Simulation summary

compound  system  method  remark  adsorbate-induced vacuum level shift relative to the adsorbate-free surface [eV]
(2×1)-reconstructed Si(100) surface with one Si–OH and one Si–H per dimer, all Si–OH on the same side of the row  adsorbed product of the step O-H* + Hf(NEtMe)4 → O-Hf(NEtMe)3* + HNEtMe, surface coverage 0.85 nm⁻²  r2SCAN on r2SCAN+rVV10 geometries  the product may have lower forms  -0.49
pristine surface of amorphous Al<sub>2</sub>O<sub>3</sub>  intact adsorbed H2S, surface coverage 0.90 nm⁻²  r2SCAN on r2SCAN+rVV10 geometries  one small patch, and a learned potential made the glass; at best metastable, as a reacted form is lower  -0.53
amorphous InGaZnO<sub>4</sub> with a surface OH density of 6.9 nm⁻²  reacted trisilylamine (split into H8NSi3 (on O) and H (on Ga)), surface coverage 0.86 nm⁻²  r2SCAN on r2SCAN+rVV10 geometries  one small patch, and a learned potential made the glass; the surface is metastable, as it has a lower form; other products may be lower  0.24
clean β-Si<sub>3</sub>N<sub>4</sub>(0001) slab  reacted O3 (split into O (on Si) and O2 (on N and Si)), surface coverage 0.67 nm⁻²  r2SCAN on r2SCAN+rVV10 geometries  the surface is metastable, as it has a lower form; other products may be lower  0.38
dried amorphous SiO<sub>2</sub> surface with strained, exposed Si and a free OH density of 1.4 nm⁻²  intact adsorbed trimethyl(pyrrolidino)silane, surface coverage 0.69 nm⁻²  r2SCAN on r2SCAN+rVV10 geometries  one small patch, and a learned potential made the glass; the surface is metastable, as it has a lower form  -1.20
clean monoclinic HfO<sub>2</sub>(001) surface  intact adsorbed EtSH, surface coverage 0.95 nm⁻²  r2SCAN on r2SCAN+rVV10 geometries  the surface is metastable, as it has a lower form; at best metastable, as a reacted form is lower  -0.71
bare (101) surface of anatase TiO<sub>2</sub>  reacted hexafluoroacetylacetone (enol) (split into C5HF6O2 (on Ti) and H (on O)), surface coverage 0.86 nm⁻²  r2SCAN on r2SCAN+rVV10 geometries  other products may be lower  -0.06
AlN(10-10) (clean surface)  reacted SiMe4 (split into C3H9Si (on Al and N) and CH3 (on Al)), surface coverage 1.08 nm⁻²  r2SCAN on r2SCAN+rVV10 geometries  other products may be lower  -0.40